Simulation summary

an adsorbed Pt monomer on fully F-capped Si(111) (one F per topmost Si) was studied in HSE06+D3(BJ)//r²SCAN+rVV10 (remark: the same calculation in r2SCAN+rVV10 missed its lab check on metal adatoms; the adatom is metastable, as it's lower once it enters or rearranges the surface; it lies within the top layers, so is no ordinary adatom; an idealized termination), where its adatom adsorption energy E$_{ads}$ (gas-phase atom as zero, negative if bound) equals -4.704 eV.

Within r²SCAN+rVV10, the band of the bend of CH bonded to two C and Ru (the 6th highest in wavenumber of 6 such; 3 modes per cell) at the reacting site after the step RuCp2 → Ru(C5H5)* + C5H5* on bare aluminum (111) substrate (lateral cell size 1.1 nm²) (remark: such values missed their lab check in r2SCAN+rVV10; the product may have lower forms) is found to have an ω$_{harm}$ (intensity-weighted mean) of 795 1/cm and a harmonic frequency with H replaced by D of 602 1/cm.

interstitial O near the interface of Hf0.5Zr0.5O2/SiO2 on Si(001) (0.7 Å into the amorphous SiO2 from interface 2, the first interface of SiO2 with Hf0.5Zr0.5O2, bonded to 1 Hf + 2 Zr at charge 0, bonded to 1 Hf + 2 Si at charge -2) was studied in TASK (remark: one site in one model; the defect moves or rebonds away from this site; its depth differs with its charge; the same calculation in HSE06 missed its lab check), where its U_eff (q = -1) equals -4.15 eV.

A defect pair of a native O interstitial and W on the Hf site ($\mathrm{O_{i}}$–$\mathrm{W_{Hf}}$) in ordered Hf$_{0.5}$Zr$_{0.5}$O$_{2}$ (Pc) (polar orthorhombic phase, alternating Hf and Zr (001) planes, +2 charge state, 3-fold coordinated O site, C1 symmetry) was studied in HSE06 at r²SCAN's lattice, where its d(O–O) at the defect equals 1.405 Å.

The reaction C2H5* + H* → C2H6(g) (recombinative desorption) at two bonded surface atoms (In-C2H5 and Sb-H) on otherwise clean InSb(110) (1.80 nm² cell) was studied in rev-vdW-DF2//r²SCAN+rVV10 (remark: not checked against measurements), where its net reaction energy to the desorbed, separated products equals -0.76 eV, its energy change of reaction up to the adsorbed products equals -0.97 eV and its E$_{des}$ of the gaseous product equals 0.21 eV.

Pt on the Ga site (PtGa) in zinc-blende gallium phosphide (F$\bar{4}$3m) was studied in DD-RSH-CAM, where its nearest-neighbour Pt–P distance, charge state +1 equals 2.28 Å, its Pt off-site displacement, q = +1 equals 0.20 Å, its nearest-neighbour Pt–P distance, charge state 0 equals 2.31 Å, its Pt off-site displacement, q = 0 equals 0.15 Å, its nearest-neighbour Pt–P distance, charge state -1 equals 2.30 Å and its Pt off-site displacement, q = -1 equals 0.19 Å.

A defect pair of N on the O site and Al on the Sn site (NO–AlSn) in rutile tin dioxide (P4$_{2}$/mnm) (charge -1, spin 1/2, about C2v symmetry, nucleus: Sn with 5 O at 2.07 to 2.09 Å and 1 N at 2.11 Å, 2.11 Å from the atom with the most spin, mean of 2 alike) was studied in DD-PBE0 on HSE06 geometries (remark: the isotropic part lacks core polarization), where its isotropic component of the tin-119 hyperfine tensor equals 466 MHz and its anisotropic ¹¹⁹Sn hyperfine coupling constant b (A∥ = a + 2b) equals 11.3 MHz.

Within DFT (r2SCAN), hydrogen trapped by the silicon vacancy in pentatitanium trisilicide (P6$_{3}$/mcm) (H neighboring 3 Ti, incl. Si vacancy formation, μ_H from H$_{2}$(g), μ_Si from pure Si) (remark: not checked against measurements) is found to have a solution energy without ZPE correction of 3.06 eV and a heat of solution with zero-point correction of 3.12 eV.

Within rev-vdW-DF2, the dissociation of adsorbed BCl$_{3}$ into adsorbed BCl$_{2}$ and Cl on Rh(100) is found to have a B-Cl separation at the saddle point for the dissociating bond of 2.23 Å, a rigid-slab imaginary frequency at the first-order saddle point, given as a positive number of 172 1/cm, a q$_{ads}$(TS), net Bader charge of -0.33 e and a ZPE difference between transition state and initial state of -0.01 eV.

Within DFT (r2SCAN), a Ga atom (bonded to 4 O; to 5 O without the defect; 2.43 Å from the defect) at an O vacancy (charge +2; the missing O was bonded to 2 Ga and 2 Zn; nearest metals Ga at 2.1 Å, Zn at 2.2 Å, Zn at 2.3 Å, Ga at 2.4 Å and In at 3.4 Å) in a-InGaZnO$_{4}$ (cooling rate 3 K/ps) (remark: not checked against measurements; a learned potential made the glass; without the cell's charged background, about 0.2 eV higher per unit of positive charge; with the core hole its sign may differ) is found to have a ΔE$_{B}$(Ga 1s, initial state) with respect to the pristine-film Ga average of -0.14 eV and a ΔE$_{B}$(Ga 1s, initial state) with respect to the same site in the defect-free cell of 0.18 eV.

Within r²SCAN+rVV10 with PBEsol's Born charges and ε∞, Ruddlesden-Popper Sr$_{4}$Ti$_{3}$O$_{10}$ with 2 Ti replaced by Sn per 2 formula units (lowest arrangement found, stress-free, space group Cmce, the ideal Ruddlesden-Popper cell's axes a ≤ b, single domain at 0 K and fixed strain) (remark: this method missed its lab check; the Ruddlesden-Popper cell can't hold tilts that may lower it; functionals give different space groups) is found to have a minimum principal static relative permittivity of 21.0, a middle principal value of the diagonalised static permittivity tensor of 150 and a static relative permittivity ε$_{r}$ (maximum principal value) of 153.

Within hybrid DFT (HSE06), Hg on Ge's site in rutile GeO2 (P42/mnm) (in its lowest form at each charge) (remark: not checked against measurements) is found to have a change in defect formation energy at -1.5% volumetric strain under hydrostatic deformation, charge state -2, Fermi level at the VBM of 454 meV, a change in defect formation energy at +1.5% volumetric strain under hydrostatic deformation, charge state -2, Fermi level at the VBM of -437 meV, a change in defect formation energy at -2% biaxial strain in the (001) plane for charge state -2, with the Fermi level at the VBM of 745 meV, a change in defect formation energy at +2% biaxial strain in the (001) plane for charge state -2, with the Fermi level at the VBM of -607 meV, a formation energy change ΔE$_{form}$ at the VBM for defect charge -2 (uniaxial stress ∥ [100], -1% strain) of 101 meV and a formation energy change ΔE$_{form}$ at the VBM for defect charge -2 (uniaxial stress ∥ [100], +1% strain) of -86 meV.

A Zn atom (bonded to 4 O; 2.53 Å from the defect) at an O vacancy holding two H (charge 0; as two H on metals; the missing O was bonded to 3 In; nearest metals In at 1.9 Å, In at 2.3 Å, In at 2.4 Å, Zn at 3.2 Å and Zn at 3.3 Å) in amorphous indium-zinc oxide (1:1 In:Zn) was studied in DFT (r2SCAN) (remark: such values missed their lab check; a learned potential made the glass; includes a lasting rearrangement of the glass), where its ⁶⁷Zn NMR quadrupolar coupling parameter C_Q equals 20.8 MHz and its η (EFG) equals 0.73.

AlBrI$_{2}$ on Al-terminated D0₂₃-ZrAl$_{3}$(110) was studied in optB88-vdW//rev-vdW-DF2 (remark: the same calculation in rev-vdW-DF2 missed its lab check on binding energies; some starts fell apart, so it may be short-lived), where its harmonic ΔG$_{ads}$ at 200 °C, 10 Pa equals -1.15 eV, its harmonic ΔG$_{ads}$ at 300 °C, 10 Pa equals -0.88 eV and its harmonic ΔG$_{ads}$ at 400 °C, 10 Pa equals -0.61 eV.

Within r²SCAN+rVV10, the reaction Sn-O + H2 → Sn-H + H-O of one molecule with one Sn-O bond in vitreous ZnSnO$_{3}$ (single 2.11 Å bond chosen for low E$_{TS}$, 6 O around the attacked Sn, 1 Zn and 2 Sn around the leaving O, whose other bonds make 116° and 133° with this one) (remark: a learned potential made the glass; other bonds change too; reducing the cations instead may be far more favourable; the molecule falls apart with no barrier; includes a lasting rearrangement of the glass) is found to have a ΔE$_{ZPE}$ for the reaction (starting from the free gas and the empty glass) of 0.25 eV.

a dangling bond on an As atom bonded to one Al, one Ga and one In, near the interface of Al2O3 with As-terminated In0.5Ga0.5As(001) (1.0 Å into the In0.5Ga0.5As from interface 2, the lower As-terminated (001) face of In0.5Ga0.5As against Al2O3, total charge 0, reaction: As• + H2S → As-SH + H) was studied in RPBE (remark: one path at one site in one model; the released atom ends up bonded, not free; an end point may not be fully relaxed; more than one step, with one saddle converged; the path dips below its end; HSE06 and r2SCAN have different tops; not checked against measurements), where its reverse barrier equals 0.40 eV.

Within r²SCAN+rVV10, adsorbed pyridine on the bare Cu(110) surface (molecular adsorption, coverage 0.93 nm⁻²) is found to have an E$_{def}$(surface) of 0.15 eV, a distortion energy of the adsorbate, E$_{dist}$,ads of 0.29 eV, an interaction energy (E$_{int}$) of the distorted fragments, adsorbate and surface of -1.84 eV and a change in nonlocal dispersion energy on adsorption of -0.56 eV.

Within rev-vdW-DF2, the band of the O-H stretch of OH bonded to Si (one mode per cell) at the reacting site before the step O-SiMe3* + SiH2Cl2 → O-SiH2Cl* + SiMe3Cl (earlier: SiMe3(NMe2) binds at O-H and loses NMe2 as HNMe2) on alpha-cristobalite SiO$_{2}$ (101) surface carrying 4.9 × 10¹⁴ single silanols/cm² (lateral cell size 1.6 nm²) (remark: not checked against measurements) is found to have an integrated IR absorption intensity per cell, polarised along the surface normal of 27 km/mol.

a missing nitrogen atom with 2 added hydrogen atoms near the interface of Si$_{3}$N$_{4}$ with the polar faces of GaN (depth 1.5 Å in a-Si$_{3}$N$_{4}$ from interface 1 with the Ga face (0001) of GaN) was studied in TASK (remark: one site in one model; the same calculation in HSE06 missed its lab check), where its (+1/-1) charge transition level above the VBM of GaN equals 2.33 eV.

Within ωB97M-V/C-PCM//B3LYP-D4, the aqueous reaction between HCl and Ge(OH)$_{3}$-Cl that breaks the Ge–Cl bond (associative route in 1 M pre-associated etchant with 3 extra explicit solvent waters) (remark: this method missed its lab check; in ωB97M-V/SMD it lies below a neighboring minimum, so is no barrier from that side) is found to have a ΔG$_{TS1}$ relative to the sum of the isolated reactants (Ge–Cl bond making, T = 25 °C) of 18.7 kJ mol⁻¹ and a ΔG‡(TS2) with respect to the separated reactants for Ge–Cl bond scission at 25 °C of 19.0 kJ mol⁻¹.

A self-supporting film (orientation (100), thickness 1.22 nm) of AlPt (P2$_{1}$3) (10 at. layers, each face Al/Pt-term. and cut 0.92 Å above next Al/Pt layer, ordered O(ads) on top face, 4.2 at./nm², T = 300 K, I ∥ higher-conductance in-plane <100>) was studied in DFT (r2SCAN) (remark: not checked against measurements), where its ballistic conductance per width G/W at -0.2 eV relative to the Fermi level equals 4.92 G₀/nm, its ballistic conductance per width G/W at -0.1 eV relative to the Fermi level equals 4.64 G₀/nm, its ballistic conductance per width G/W at +0.1 eV relative to the Fermi level equals 3.08 G₀/nm and its ballistic conductance per width G/W at +0.2 eV relative to the Fermi level equals 3.74 G₀/nm.

F on O's site next to N on O's site in HfO2 (Pca21) (charge +1, spin 1/2, on the O site with 3 Hf at a mean 2.10 Å and the O site with 3 Hf at a mean 2.10 Å, about C1 symmetry, nucleus: Hf with 5 O at 2.03 to 2.20 Å, 1 N at 2.16 Å and 1 F at 2.34 Å, 2.16 Å from the atom with the most spin) was studied in hybrid DFT (HSE06) (remark: the electron may be partly the host's own), where its Voronoi spin population of the atom equals -0.007 electrons, its s-orbital spin population in the atom's PAW sphere equals -0.001 electrons and its d contribution to the site's PAW-sphere spin magnetisation equals -0.010 electrons.

an N dangling bond (backed by two Si and one Ga) with added F near the interface of Si3N4 on the polar faces of Al0.25Ga0.75N (1.1 Å into the amorphous Si3N4 from interface 1, the metal face, (0001), of Al0.25Ga0.75N against Si3N4) was studied in HISS (remark: one site in one model; a metastable level in HSE06; a lower structure may be missing; the passivant doesn't stay bonded at the defect; the defect moves or rebonds away from this site; the carrier is trapped on other atoms nearby; the same calculation in HSE06 missed its lab check), where its (+1/-1) charge transition level above the VBM of Al$_{0.25}$Ga$_{0.75}$N equals 1.42 eV.

Within HSE06 on r²SCAN geometries, bulk ZnTe (F-43m) in which 3.12% of the tellurium sites are occupied by iodine (impurity density 5.6×10²⁰ cm⁻³) (periodic impurity array (q = 0), undoped r2SCAN+rVV10 latt. params., w/o SOC) (remark: not checked against measurements) is found to have a ΔE$_{VBM}$ (doped minus undoped, host cores aligned) of -0.063 eV, a spectral weight retained by the valence band edge of 98 %, an iodine character of the valence band edge of 1.0 %, a ΔE$_{C}$ on doping (host-core aligned) of -0.079 eV, an unfolded weight at the conduction band edge E$_{c}$ of 97 % and an I share of the CB edge of 1.9 %.